Calculated properties

Q: What does LAK ΔSCF on r²SCAN geometries give for an O atom (neighbours In at 2.07 Å (which has 5 O), In at 2.13 Å (5 O), In at 2.13 Å (5 O), In at 2.22 Å (5 O)) in amorphous ternary oxide containing indium and zinc in a mole ratio of 5 to 1 (sample 7, generated by quenching, no defect introduced) (remark: not checked against measurements; a learned potential made the glass)?
A: The core-level O 1s binding-energy shift (relative to its element's mean in the defect-free film) is 0.35 eV.

Q: What does rev-vdW-DF2//r²SCAN+rVV10 give for the reaction SiH2Cl* + H* → SiH2* + HCl(g) (elimination from an adsorbed fragment; the group's Cl leaves with the other site's H) at two neighbouring atoms of a step's edge (Si-SiH2Cl and Si-H) on otherwise H-passivated Si(001)-2×1 surface with non-rebonded SB steps (slab model with a 4.73 nm² lateral cell) (remark: not checked against measurements; a lower path may exist; the path ends above the lowest product, and the step's own rise may be far lower; the path's product lies well above the lowest)?
A: The overall barrier (largest rise from any state to a later one, desorption included) is 3.01 eV.

Q: What does rev-vdW-DF2 give for O₂ adsorbed on Ru(101̄5) precovered with 1.2 dmbd per nm² (1.69 nm² cell, dmbd: 2,3-dimethylbutadiene) (remark: an adsorbed state may be short-lived; it may split as it lands)?
A: The net Bader charge on the adsorbate is -0.85 e, the work function change on adsorption is 0.21 eV and the highest harmonic wavenumber of the adsorbate is 601 cm-1.

Task: estimate the HSE06 (partly with r²SCAN force constants) + T-matrix and Boltzmann transport result for Ir replacing Zn (Ir_{Zn}) in rhombohedral ZnInGaO₄ (indium gallium zinc oxide) (space group R3m) (ordered model, q = +3, n_def = 1×10²⁰ cm⁻³, without phonon-carrier scattering) (remark: the same calculation in r2SCAN missed its lab check on dopants that give free carriers; the defect's scattering is probably a little low; the real, disordered material conducts heat much less well).
Answer: mean phonon-defect scattering rate from the force-constant change alone (0.5 THz) 0.041 ns⁻¹, mean phonon-defect scattering rate from the force-constant change alone (1 THz) 0.95 ns⁻¹, mean phonon-defect scattering rate from the force-constant change alone (1.5 THz) 8.0 ns⁻¹, mean phonon-defect scattering rate from the force-constant change alone (2 THz) 52 ns⁻¹, mean phonon-defect scattering rate from the force-constant change alone (3 THz) 81 ns⁻¹ and mean phonon-defect scattering rate from the force-constant change alone (4 THz) 110 ns⁻¹

Q: What does r2SCAN give for an O atom (bonded to 3 Ga; 3.85 Å from the defect) at interstitial H (charge +1; as a hydroxyl; nearest metals Ga at 2.4 Å, Ga at 2.4 Å, Ga at 2.6 Å, Ga at 2.7 Å and Ga at 3.4 Å) in Ga₂O₃ in the amorphous state (remark: such values missed their lab check; a learned potential made the glass)?
A: The quadrupole coupling C_Q of ¹⁷O is 5.39 MHz and the field-gradient asymmetry η is 0.35.

Q: What does r²SCAN+rVV10 give for the reaction H(g) + F* → HF(g) (abstraction by a radical) at a surface C atom on otherwise H-terminated diamond (111) surface (H on an adjacent C, 0.88 nm² surface cell) (remark: not checked against measurements)?
A: The adsorption energy before reaction (negative if bound) is -0.04 eV, the reaction energy (from the separated reactants to the separated products) is -0.88 eV, the reaction energy (from the separated reactants to the adsorbed products, before desorption) is -0.93 eV and the desorption energy of the gaseous product is 0.05 eV.

Q: What does HSE06 band edges on the r²SCAN+rVV10 line-up give for the Rh(001)/P4mm-PbZr₀.₅Ti₀.₅O₃(001)/Rh(001) junction in short circuit (16 cation planes thick, ending in (Zr,Ti)O2 below and PbO above, ordered alloy, fcc Rh strained to fit the film, single domain, polarized toward the top interface) (remark: this method missed its lab check; the electrode is strained by up to 6.0%)?
A: The electron barrier (interface that the polarization points away from) is 1.79 eV, the electron barrier (interface that the polarization points toward) is 1.53 eV, the hole barrier (interface that the polarization points away from) is 1.74 eV and the hole barrier (interface that the polarization points toward) is 2.01 eV.

Q: What does PBEsol on r²SCAN+rVV10 geometries give for a freestanding rutile-type GeO₂ (P42/mnm) nanosheet with (101) faces and a thickness of 6 cation layers (2×1 slab, coverage of 6 H₂O per 46 Å² on each face) (remark: the same calculation in r2SCAN+rVV10 missed its lab check)?
A: The surface energy (mean of both faces, relative to the crystal and free H2O at 0 K) is -1.01 J/m2 and the energy change from the bare film (per H2O taken up, negative if favorable) is -1.264 eV.

Task: estimate the r2SCAN result for an O atom (bonded to 1 Ga and 2 Zn at 1.81 to 1.90 Å) in amorphous ternary oxide containing gallium and zinc in a mole ratio of 1 to 1 (sample 3, generated by quenching, no defect introduced) (remark: such values missed their lab check; a learned potential made the glass).
Answer: quadrupole coupling C_Q of ¹⁷O 5.25 MHz and field-gradient asymmetry η 0.55

Q: What does LDA give for wurtzite Al₀.₇₅Sc₀.₂₅N co-doped with Zn (4.17% of cation sites) and Zr (4.17% of cation sites) (σ = 0, Al₃₂Sc₁₂Zr₂Zn₂N₄₈ SQS (one configuration), homogeneous P reversal, wurtzite → h-BN-like → inverted wurtzite) (remark: the same calculation in r2SCAN+rVV10 missed its lab check; real films switch at far lower fields)?
A: The intrinsic coercive field from the path's steepest slope (forward) is 9.8 MV/cm and the intrinsic coercive field from the path's steepest slope (backward) is 9.5 MV/cm.

Q: What does r²SCAN+rVV10//rev-vdW-DF2 give for the reaction MoO2(acac)2* → MoO2(acac)* + acac* on Mo(110) precovered with 9.1 NH per nm² (1.75 nm² cell, acac: acetylacetonate) (remark: the same calculation in rev-vdW-DF2 missed its lab check on clean surfaces' barriers; the layer has a lower arrangement that the search missed; the barrier may be too high, as the path starts above the reactants' lowest state; the layer rearranges into a higher form than its reference, and a lower one may exist; any barrier to entering the layer is left out; only an estimate, as no saddle converged)?
A: The energy of the transition state relative to the gas-phase reactant is -2.99 eV.

Task: estimate the G0W0@ωB97X-D3(BJ)//ωB97X-D3(BJ) result for gaseous S(NEt2)2 (name: bis(diethylamido)sulfur).
Answer: binding energy of occupied level 7 (counted from the highest, with levels of like energy grouped) 12.4 eV, binding energy of occupied level 8 (counted from the highest, with levels of like energy grouped) 13.1 eV, binding energy of occupied level 9 (counted from the highest, with levels of like energy grouped) 13.3 eV, binding energy of occupied level 10 (counted from the highest, with levels of like energy grouped) 14.1 eV, binding energy of occupied level 11 (counted from the highest, with levels of like energy grouped) 14.3 eV and binding energy of occupied level 12 (counted from the highest, with levels of like energy grouped) 14.8 eV

Task: estimate the PBEsol on rescaled r²SCAN geometries result for an additional C atom in a-Al₆₀Ti₄₀ (in one cell, at the highest saddle of the easiest endless path, with nearby atoms Ti 1.97, Ti 1.97, Ti 2.00, Al 2.07 Å away, without zero-point energy) (remark: not checked against measurements; for H in metallic glasses such barriers are mostly above the measured ones; a learned potential made the glass).
Answer: activation energy of permeation (per atom, from diamond) 0.95 eV and activation energy of diffusion 2.18 eV

Q: What does RPBE//rev-vdW-DF2 give for AlCl₃(ads) on (Al,Rh)-terminated RhAl(110) with F preadsorbed at 11.9 nm⁻² (slab area 1.01 × 10⁻¹⁴ cm² per cell) (remark: the same calculation in rev-vdW-DF2 missed its lab check on clean surfaces; the surface itself rearranges; the layer rearranges into a lower form than its reference; an adsorbed state may be short-lived; it may split as it lands; may include a further rebuilding of the surface)?
A: The adsorption energy (negative if bound) is 0.14 eV.

Q: What does PBEsol on HSE06 geometries give for a pair made of Al replacing Hf and W replacing Hf (Al_{Hf}–W_{Hf}) in HfZrO₄ (HZO) (space group Pc) (polar orthorhombic phase, Hf and Zr in alternate (001) planes, charge -2, spin 3/2, about C1 symmetry, nucleus: Zr with 7 O at 2.04 to 2.24 Å, 3.39 Å from the atom with the most spin) (remark: hardly checked against measurements for such a metal; the isotropic part lacks core polarization)?
A: The axial ⁹¹Zr hyperfine coupling b (A∥ = a + 2b) is 0.29 MHz.

Q: What does one-shot HSE06 on r²SCAN+rVV10 orbitals and geometries give for a free-standing (001) film of 6 cation layers cut from monoclinic (P21/c) Hf0.5Zr0.5O2 (Hf and Zr in alternate planes, 2×1 cell, bare, doped with 2 Sm for Hf and 1 O vacancy per 53 Å² cell, dopants in the second cation layer at the face with the lower vacuum level before doping) (remark: not checked against measurements; the k-mesh can miss a band edge; 4f levels left out)?
A: The ionisation energy (face with the higher vacuum level before doping) is 8.89 eV, the ionisation energy (face with the lower vacuum level before doping) is 7.72 eV, the electron affinity (face with the higher vacuum level before doping) is 4.00 eV, the electron affinity (face with the lower vacuum level before doping) is 2.83 eV and the calculated band gap (counting any surface states) is 4.89 eV.

Q: What does PBEsol give for the band of the Si-O stretch of OH bonded to Hf and Si (one mode per cell) at the reacting site after the step O-HfCl3* + H2S → O-HfCl2(SH)* + HCl (earlier: HfCl4 binds at O-H and loses Cl as HCl) on α-cristobalite SiO₂(101) surface with 4.9 single silanol groups per nm² (computational cell 1.6 nm² in area) (remark: not checked against measurements; the product may have lower forms)?
A: The infrared intensity (per cell, field normal to the surface) is 51 km/mol.

Task: estimate the HSE06 on r²SCAN geometries result for a Ga atom (bonded to 4 O at 1.81 to 1.86 Å) in amorphous 2:3:1 indium-gallium-zinc oxide (sample 6, generated by quenching, no defect introduced) (remark: such values missed their lab check; a learned potential made the glass).
Answer: quadrupole coupling C_Q of ⁷¹Ga -11.5 MHz

Q: What does r²SCAN+rVV10 give for the band of the skeletal bend at S bonded to C and three O (mixed with the bend of OH bonded to two Hf; the higher in wavenumber of 2 such; 4 modes per cell) at the reacting site after the step OH* + MeSO3H → O3SMe* + H2O on hydroxylated monoclinic HfO2(-111), with 2.3 terminal OH and 2.3 bridging OH per nm² (1.3 nm² cell) (remark: such values missed their lab check in r2SCAN+rVV10; the product may have lower forms)?
A: The harmonic wavenumber of the band's lowest mode is 505 cm-1, the harmonic wavenumber of the band's highest mode is 570 cm-1, the harmonic wavenumber (as seen by a field normal to the surface) is 568 cm-1 and the harmonic wavenumber (as seen by a field parallel to the surface) is 517 cm-1.

Q: What does r²SCAN+rVV10//rev-vdW-DF2 give for cleavage of H from cyclo[CCH₂CHCHCHCH₂CH₂CH]*, yielding cyclo[CCHCH₂CH₂CHCHCHCH]* and H*, on the (101) facet of Al/Cu-terminated θ-CuAl₂ (remark: not checked against measurements)?
A: The reaction energy (each species adsorbed separately) is 0.21 eV.

Task: estimate the PBEsol result for the band of the N-H stretch of NH bonded to three Ti (7 modes per cell) at the reacting site before the step N-H* + MoO2Cl2 → N-MoO2Cl* + HCl on TiN(111), with a full layer of NH in the places of the next N (0.9 nm² cell) (remark: such values missed their lab check in r2SCAN+rVV10; an idealized termination).
Answer: harmonic wavenumber (intensity-weighted mean) 3420 cm-1

Q: What does r²SCAN on HSE06 geometries give for a pair made of Hf replacing Al and a H interstitial (Hf_{Al}–Hᵢ) in θ-alumina (space group C2/m) (charge -1, spin 1/2, on the Al site with 6 O at a mean 1.93 Å, about Cs symmetry, nucleus: O with 3 Al at 1.77 to 1.82 Å, 3.48 Å from the atom with the most spin) (remark: in a test radical the isotropic part was over 25% off the all-electron value)?
A: The isotropic ¹⁷O hyperfine coupling a is -71.9 MHz and the axial ¹⁷O hyperfine coupling b (A∥ = a + 2b) is -8.42 MHz.

Q: What does PBEsol give for Sb on W's site at the ⟨100⟩ edge dislocation in W (space group Im-3m) (Burgers vector ⟨100⟩, line along ⟨011⟩, glide plane (011), one defect per 8.9 Å of line)?
A: The distance from Sb to its nearest atom (in the bulk) is 2.79 Å and the Löwdin charge of Sb (in the bulk) is 0.12 e.

Q: What does harmonic transition-state theory on RPBE//rev-vdW-DF2 give for CH₃CH₂I(ad) → CH₃CHI(ad) + H(ad) on EtCp/Ir(111) (EtCp precoverage 1.9 × 10¹⁴ cm⁻²) (slab area 1.61 × 10⁻¹⁴ cm² per cell) (remark: may be too fast, as any rise to the separated fragments isn't counted; a reactant or product has no intact minimum)?
A: The log10 of the forward rate constant in s⁻¹ (200 °C) is -4.5, the log10 of the forward rate constant in s⁻¹ (300 °C) is -1.6 and the log10 of the forward rate constant in s⁻¹ (400 °C) is 0.5.

Q: What does PBEsol give for C atoms randomly occupying interstitial sites in cubic CoSi (cobalt monosilicide) (space group P2₁3) (concentration of 6.2 per 100 lattice sites, magnetic moments initialized parallel) (remark: the interstitials may not be on their most stable site; a cell changed shape, which a film might not allow; not fully relaxed)?
A: The shortest distance from C to the nearest C is 2.49 Å, the shortest distance from C to the nearest Co is 1.82 Å, the shortest distance from C to the nearest Si is 1.79 Å, the shortest distance from Co to the nearest Co is 2.33 Å, the shortest distance from Co to the nearest Si is 2.12 Å and the shortest distance from Si to the nearest Si is 2.45 Å.

Task: estimate the ωB97M-V//ωB97X-D3(BJ) result for the gas-phase dissociative electron attachment e⁻ + Zr(NHMe)(NMe2)3 → Zr(NMe2)3 + NHMe⁻ (remark: not checked against measurements).
Answer: thermochemical threshold energy at 0 K 3.61 eV

Q: What does r²SCAN+rVV10 give for the reaction O-Ti(NMe2)3* + H2O → O-Ti(NMe2)2(OH)* + HNMe2 (co-reactant's ligand exchange; following O-H* + Ti(NMe2)4 → O-Ti(NMe2)3* + HNMe2; the grafted Ti is bonded to two O and one OH of the surface) on hydroxylated monoclinic ZrO2(001), with 7.5 bridging OH per nm² (1.07 nm² cell)?
A: The highest occupied level of the slab (before the step, relative to vacuum) is -4.86 eV, the lowest unoccupied level of the slab (before the step, relative to vacuum) is -2.34 eV and the change in the cell's outward dipole (at the transition state, from the surface before the step) is -0.11 e Å.

Q: What does G0W0@ωB97X-D3(BJ)//ωB97X-D3(BJ) give for gaseous Te(NH2)(OtBu) (name: amido(tert-butoxo)tellurium)?
A: The binding energy of occupied level 1 (counted from the highest, with levels of like energy grouped) is 7.9 eV.

Q: What does PBEsol ΔSCF on r²SCAN+rVV10 geometries give for an F atom (bonded to 3 In of the surface) of reacted MoF6 (split into F5MoO (with O from the slab, on In) and F (on In)) on bare (111) slab of bixbyite-phase In₂O₃ (adsorption density 0.56 nm⁻²) (remark: its lab check passed, but had no case like this; other products may be lower)?
A: The core-level F 1s binding energy (from the vacuum level of the adsorbate-free surface, calibrated to one measured line) is 689.59 eV.

Q: What does HISS give for a Si dangling bond (backed by three C) near the interface of SiO2 on 4H-SiC(11-20) (0.8 Å into the 4H-SiC from interface 1, total charge 0, reaction: Si-H + H′2 → Si-H′ + HH′) (remark: one path at one site in one model; an end point may not be fully relaxed; the products have a lower arrangement; the same calculation in HSE06 missed its lab check)?
A: The energy of the final state relative to the neutral passivated site alone and H2 in the gas is 0.17 eV.

Task: estimate the transition-state theory on rev-vdW-DF2 on r²SCAN+rVV10 geometries result for one Xe atom in GeS₂ in the amorphous state (remark: not checked against measurements; a learned potential made the glass; uncertain by an order of magnitude or more; a real film may be far more permeable; in some cells the barrier is only a lower bound for its path, or the top is approximate, as no saddle converged).
Answer: log10 of the permeability in mol/(m s Pa) (dilute gas, 25 °C, median over 5 cells) -29.1, log10 of the permeability in mol/(m s Pa) (dilute gas, 200 °C, median over 5 cells) -23.7 and log10 of the permeability in mol/(m s Pa) (dilute gas, 400 °C, median over 5 cells) -20.9

Q: What does r²SCAN ΔSCF on r²SCAN+rVV10 geometries give for a C atom (in C4H10AlO; bonded to 3 H and C; one of 2 alike) of reacted AlMe2(OiPr) (split into C4H10AlO (on Ga and N) and CH3 (on Ga)) on clean GaN(101̄0) slab (adsorption density 1.01 nm⁻²) (remark: its lab check passed, but had no case like this; other products may be lower)?
A: The core-level C 1s binding energy (from the vacuum level of the adsorbate-free surface, calibrated to one measured line) is 289.72 eV.